Simulation summary

SO₂/β-Si₃N₄(0001) adsorption system with site densities of 6.0 per nm² for NH₂ and 6.0 per nm² for NH, coverage 0.67 per nm², intact | r²SCAN+rVV10 | shortest S_ads–N_surf bond distance: 2.27 angstrom | minimum H-bond length, surface N-H···O (H···acceptor distance): 2.20 angstrom | maximum adsorption-induced S–O bond length change: 0.022 angstrom